{"formula": "Au2 Mg1 Sc1", "sg": "P6_3/mmc", "xc": "PBEsol", "elastic stiffness coefficient c33 [GPa]": 208.1, "elastic stiffness coefficient c44 [GPa]": 23.87, "Poisson's ratio (Voigt–Reuss–Hill average)": 0.343, "polycrystalline longitudinal elastic wave velocity vl [km s⁻¹]": 3.915, "transverse wave speed cT in a polycrystalline solid [km s⁻¹]": 1.913, "ΘD (elastic) [K]": 240.2}
{"formula": "Ag1 F2 Na1", "sg": "P6_3/mmc", "xc": "vdW-DF", "elastic stiffness coefficient c33 [GPa]": 87.22, "elastic stiffness coefficient c44 [GPa]": 17.80, "Poisson's ratio (Voigt–Reuss–Hill average)": 0.331, "polycrystalline longitudinal elastic wave velocity vl [km s⁻¹]": 3.867, "transverse wave speed cT in a polycrystalline solid [km s⁻¹]": 1.943, "ΘD (elastic) [K]": 263.6}
{"formula": "Ir1 Lu2 Ni3", "sg": "R-3m", "xc": "PBEsol", "elastic stiffness coefficient c33 [GPa]": 272.8, "elastic stiffness coefficient c44 [GPa]": 64.26, "Poisson's ratio (Voigt–Reuss–Hill average)": 0.327, "polycrystalline longitudinal elastic wave velocity vl [km s⁻¹]": 4.367, "transverse wave speed cT in a polycrystalline solid [km s⁻¹]": 2.216, "ΘD (elastic) [K]": 300.9}
{"formula": "Al2S2Se", "sg": "I41md", "xc": "LDA", "elastic stiffness coefficient c33 [GPa]": 51.50, "elastic stiffness coefficient c44 [GPa]": 22.51, "Poisson's ratio (Voigt–Reuss–Hill average)": 0.230, "polycrystalline longitudinal elastic wave velocity vl [km s⁻¹]": 4.538, "transverse wave speed cT in a polycrystalline solid [km s⁻¹]": 2.688, "ΘD (elastic) [K]": 311.1}
{"formula": "Cu1 Ni3 Si2", "sg": "P6/mmm", "xc": "PBEsol", "elastic stiffness coefficient c33 [GPa]": 356.0, "elastic stiffness coefficient c44 [GPa]": 79.69, "Drude plasma energy ħω_p averaged over directions [eV]": 5.226, "Drude ħω_p (ab-plane component) [eV]": 3.846, "intraband plasma energy for polarisation parallel to the c axis [eV]": 7.234, "product of resistivity and electron mean free path, averaged over directions [10⁻¹⁶ Ω m²]": 11.31}
{"formula": "Hf2 S3 Te3 Zr1", "sg": "P3m1", "xc": "rVV10", "elastic stiffness coefficient c33 [GPa]": 42.87, "elastic stiffness coefficient c44 [GPa]": 10.31, "Poisson's ratio (Voigt–Reuss–Hill average)": 0.245}
{"formula": "ordered Cu2Te0.5Se2.5", "sg": "I4/m", "xc": "PBEsol", "elastic stiffness coefficient c33 [GPa]": 161.4, "elastic stiffness coefficient c44 [GPa]": 23.63, "Poisson's ratio (Voigt–Reuss–Hill average)": 0.329, "polycrystalline longitudinal elastic wave velocity vl [km s⁻¹]": 4.420, "transverse wave speed cT in a polycrystalline solid [km s⁻¹]": 2.233, "ΘD (elastic) [K]": 284.6}
{"formula": "Sc3HgGa2", "sg": "P4/mmm", "xc": "PBEsol", "elastic stiffness coefficient c33 [GPa]": 100.7, "elastic stiffness coefficient c44 [GPa]": 69.08, "Poisson's ratio (Voigt–Reuss–Hill average)": 0.314, "polycrystalline longitudinal elastic wave velocity vl [km s⁻¹]": 4.430, "transverse wave speed cT in a polycrystalline solid [km s⁻¹]": 2.308, "ΘD (elastic) [K]": 287.9}
{"formula": "Hf1 Mg3 Sc4", "sg": "P4/mmm", "xc": "PBEsol", "elastic stiffness coefficient c33 [GPa]": 70.53, "elastic stiffness coefficient c44 [GPa]": 55.23, "Poisson's ratio (Voigt–Reuss–Hill average)": 0.259, "polycrystalline longitudinal elastic wave velocity vl [km s⁻¹]": 5.007, "transverse wave speed cT in a polycrystalline solid [km s⁻¹]": 2.857, "ΘD (elastic) [K]": 334.0}
{"formula": "Ag3 Ca2 Sc1", "sg": "P4/mmm", "xc": "PBEsol", "elastic stiffness coefficient c33 [GPa]": 78.90, "elastic stiffness coefficient c44 [GPa]": 25.56, "Drude plasma energy ħω_p averaged over directions [eV]": 4.849, "Drude ħω_p (ab-plane component) [eV]": 5.188, "intraband plasma energy for polarisation parallel to the c axis [eV]": 4.085, "product of resistivity and electron mean free path, averaged over directions [10⁻¹⁶ Ω m²]": 11.45}
{"formula": "Mo1 Si2 Ti3", "sg": "P-3m1", "xc": "PBEsol", "elastic stiffness coefficient c33 [GPa]": 349.5, "elastic stiffness coefficient c44 [GPa]": 49.97, "Drude plasma energy ħω_p averaged over directions [eV]": 3.392, "Drude ħω_p (ab-plane component) [eV]": 3.082, "intraband plasma energy for polarisation parallel to the c axis [eV]": 3.941, "product of resistivity and electron mean free path, averaged over directions [10⁻¹⁶ Ω m²]": 12.83}
{"formula": "ordered Ba0.5Ca1.5Zn", "sg": "P4mm", "xc": "PBEsol", "elastic stiffness coefficient c33 [GPa]": 35.88, "elastic stiffness coefficient c44 [GPa]": 14.92, "Poisson's ratio (Voigt–Reuss–Hill average)": 0.231, "polycrystalline longitudinal elastic wave velocity vl [km s⁻¹]": 3.575, "transverse wave speed cT in a polycrystalline solid [km s⁻¹]": 2.116, "ΘD (elastic) [K]": 221.1}
{"formula": "ordered Hg0.2Zn0.8S0.8Se0.2", "sg": "R3m", "xc": "PBEsol", "elastic stiffness coefficient c33 [GPa]": 137.8, "elastic stiffness coefficient c44 [GPa]": 22.90, "Poisson's ratio (Voigt–Reuss–Hill average)": 0.325, "polycrystalline longitudinal elastic wave velocity vl [km s⁻¹]": 4.484, "transverse wave speed cT in a polycrystalline solid [km s⁻¹]": 2.281, "ΘD (elastic) [K]": 276.4}
{"formula": "Sc3GaAlN5", "sg": "I4mm", "xc": "PBEsol", "elastic stiffness coefficient c33 [GPa]": 379.0, "elastic stiffness coefficient c44 [GPa]": 170.2, "Poisson's ratio (Voigt–Reuss–Hill average)": 0.207, "polycrystalline longitudinal elastic wave velocity vl [km s⁻¹]": 9.366, "transverse wave speed cT in a polycrystalline solid [km s⁻¹]": 5.695, "ΘD (elastic) [K]": 858.8}
{"formula": "Mo3 Nb1 Ta1", "sg": "R3m", "xc": "PBEsol", "elastic stiffness coefficient c33 [GPa]": 332.7, "elastic stiffness coefficient c44 [GPa]": 117.3, "Drude plasma energy ħω_p averaged over directions [eV]": 6.800, "Drude ħω_p (ab-plane component) [eV]": 7.036, "intraband plasma energy for polarisation parallel to the c axis [eV]": 6.301, "product of resistivity and electron mean free path, averaged over directions [10⁻¹⁶ Ω m²]": 8.385}
{"formula": "F5 Ga1 Rb2", "sg": "P4/mmm", "xc": "HSE06", "elastic stiffness coefficient c33 [GPa]": 91.09, "elastic stiffness coefficient c44 [GPa]": 10.91, "Poisson's ratio (Voigt–Reuss–Hill average)": 0.271, "polycrystalline longitudinal elastic wave velocity vl [km s⁻¹]": 3.416, "transverse wave speed cT in a polycrystalline solid [km s⁻¹]": 1.915, "ΘD (elastic) [K]": 236.2}
{"formula": "Sc3Zn2Ga", "sg": "P-3m1", "xc": "PBEsol", "elastic stiffness coefficient c33 [GPa]": 190.4, "elastic stiffness coefficient c44 [GPa]": 42.12, "Poisson's ratio (Voigt–Reuss–Hill average)": 0.260, "polycrystalline longitudinal elastic wave velocity vl [km s⁻¹]": 5.410, "transverse wave speed cT in a polycrystalline solid [km s⁻¹]": 3.083, "ΘD (elastic) [K]": 389.1}
{"formula": "Ni2 Ta5", "sg": "I4/mmm", "xc": "PBEsol", "elastic stiffness coefficient c33 [GPa]": 293.7, "elastic stiffness coefficient c44 [GPa]": 83.38, "Poisson's ratio (Voigt–Reuss–Hill average)": 0.352, "polycrystalline longitudinal elastic wave velocity vl [km s⁻¹]": 4.470, "transverse wave speed cT in a polycrystalline solid [km s⁻¹]": 2.136, "ΘD (elastic) [K]": 286.1}
{"formula": "Sc2 Si2 Zn1", "sg": "P4/mbm", "xc": "PBEsol", "elastic stiffness coefficient c33 [GPa]": 190.0, "elastic stiffness coefficient c44 [GPa]": 103.5, "Poisson's ratio (Voigt–Reuss–Hill average)": 0.203, "polycrystalline longitudinal elastic wave velocity vl [km s⁻¹]": 7.038, "transverse wave speed cT in a polycrystalline solid [km s⁻¹]": 4.294, "ΘD (elastic) [K]": 551.9}
{"formula": "SrS3", "sg": "P-421m", "xc": "PBEsol", "elastic stiffness coefficient c33 [GPa]": 80.64, "elastic stiffness coefficient c44 [GPa]": 28.94, "Poisson's ratio (Voigt–Reuss–Hill average)": 0.234, "polycrystalline longitudinal elastic wave velocity vl [km s⁻¹]": 4.877, "transverse wave speed cT in a polycrystalline solid [km s⁻¹]": 2.875, "ΘD (elastic) [K]": 342.2}
{"formula": "Ba2Zn2SiSn", "sg": "P-6m2", "xc": "PBEsol", "elastic stiffness coefficient c33 [GPa]": 62.56, "elastic stiffness coefficient c44 [GPa]": 28.60, "Poisson's ratio (Voigt–Reuss–Hill average)": 0.240, "polycrystalline longitudinal elastic wave velocity vl [km s⁻¹]": 3.882, "transverse wave speed cT in a polycrystalline solid [km s⁻¹]": 2.270, "ΘD (elastic) [K]": 246.1}
{"formula": "Sc2Cu2GeSn", "sg": "P3m1", "xc": "PBEsol", "elastic stiffness coefficient c33 [GPa]": 162.4, "elastic stiffness coefficient c44 [GPa]": 75.86, "Drude ħω_p (ab-plane component) [eV]": 2.404, "product of resistivity and electron mean free path, averaged over directions [10⁻¹⁶ Ω m²]": 49.85, "resistivity–mean free path product in the basal plane [10⁻¹⁶ Ω m²]": 40.64, "Poisson's ratio (Voigt–Reuss–Hill average)": 0.235}
{"formula": "FePtP", "sg": "P4/nmm", "xc": "HSE06", "elastic stiffness coefficient c33 [GPa]": 424.4, "elastic stiffness coefficient c44 [GPa]": 40.69, "Poisson's ratio (Voigt–Reuss–Hill average)": 0.354, "polycrystalline longitudinal elastic wave velocity vl [km s⁻¹]": 4.986, "transverse wave speed cT in a polycrystalline solid [km s⁻¹]": 2.367, "ΘD (elastic) [K]": 342.1}
{"formula": "Rh1 Ru1 Ta2", "sg": "P4/mmm", "xc": "HSE06", "elastic stiffness coefficient c33 [GPa]": 406.9, "elastic stiffness coefficient c44 [GPa]": 43.26, "Poisson's ratio (Voigt–Reuss–Hill average)": 0.396, "polycrystalline longitudinal elastic wave velocity vl [km s⁻¹]": 4.791, "transverse wave speed cT in a polycrystalline solid [km s⁻¹]": 1.987, "ΘD (elastic) [K]": 267.3}
{"formula": "Sn3NO4F3", "sg": "R3", "xc": "PBEsol", "elastic stiffness coefficient c33 [GPa]": 36.13, "elastic stiffness coefficient c44 [GPa]": 2.36, "Poisson's ratio (Voigt–Reuss–Hill average)": 0.350, "polycrystalline longitudinal elastic wave velocity vl [km s⁻¹]": 2.089, "transverse wave speed cT in a polycrystalline solid [km s⁻¹]": 1.003, "ΘD (elastic) [K]": 129.7}
{"formula": "Pd2Ga3", "sg": "P-3m1", "xc": "PBEsol", "elastic stiffness coefficient c33 [GPa]": 223.1, "elastic stiffness coefficient c44 [GPa]": 36.98, "Poisson's ratio (Voigt–Reuss–Hill average)": 0.345, "polycrystalline longitudinal elastic wave velocity vl [km s⁻¹]": 4.525, "transverse wave speed cT in a polycrystalline solid [km s⁻¹]": 2.203, "ΘD (elastic) [K]": 292.0}
{"formula": "Nb4ZrS9Te", "sg": "P3m1", "xc": "rVV10", "elastic stiffness coefficient c33 [GPa]": 52.17, "elastic stiffness coefficient c44 [GPa]": 13.55, "Poisson's ratio (Voigt–Reuss–Hill average)": 0.243}
{"formula": "Al2 Mg1 Pt2 Y1", "sg": "P-3m1", "xc": "PBEsol", "elastic stiffness coefficient c33 [GPa]": 126.3, "elastic stiffness coefficient c44 [GPa]": 38.52, "Drude plasma energy ħω_p averaged over directions [eV]": 5.694, "Drude ħω_p (ab-plane component) [eV]": 5.806, "intraband plasma energy for polarisation parallel to the c axis [eV]": 5.461, "product of resistivity and electron mean free path, averaged over directions [10⁻¹⁶ Ω m²]": 10.98}
{"formula": "Cu1 Rh1 Si2 Ti1", "sg": "I-4m2", "xc": "PBEsol", "elastic stiffness coefficient c33 [GPa]": 333.8, "elastic stiffness coefficient c44 [GPa]": 68.30, "Drude plasma energy ħω_p averaged over directions [eV]": 2.839, "Drude ħω_p (ab-plane component) [eV]": 2.800, "intraband plasma energy for polarisation parallel to the c axis [eV]": 2.916, "product of resistivity and electron mean free path, averaged over directions [10⁻¹⁶ Ω m²]": 20.83}
{"formula": "Ba2 H2 Se1", "sg": "I4/mmm", "xc": "LDA", "elastic stiffness coefficient c33 [GPa]": 64.98, "elastic stiffness coefficient c44 [GPa]": 17.98, "Poisson's ratio (Voigt–Reuss–Hill average)": 0.285, "polycrystalline longitudinal elastic wave velocity vl [km s⁻¹]": 3.670, "transverse wave speed cT in a polycrystalline solid [km s⁻¹]": 2.012, "ΘD (elastic) [K]": 235.6}
{"formula": "N3 Ta1 W2", "sg": "R32", "xc": "PBEsol", "elastic stiffness coefficient c33 [GPa]": 779.1, "elastic stiffness coefficient c44 [GPa]": 163.7, "Drude plasma energy ħω_p averaged over directions [eV]": 6.684, "Drude ħω_p (ab-plane component) [eV]": 6.533, "intraband plasma energy for polarisation parallel to the c axis [eV]": 6.977, "product of resistivity and electron mean free path, averaged over directions [10⁻¹⁶ Ω m²]": 7.143}
{"formula": "YScCu2Ge2", "sg": "P3m1", "xc": "PBEsol", "elastic stiffness coefficient c33 [GPa]": 146.8, "elastic stiffness coefficient c44 [GPa]": 79.93, "Poisson's ratio (Voigt–Reuss–Hill average)": 0.225, "polycrystalline longitudinal elastic wave velocity vl [km s⁻¹]": 5.539, "transverse wave speed cT in a polycrystalline solid [km s⁻¹]": 3.299, "ΘD (elastic) [K]": 422.2}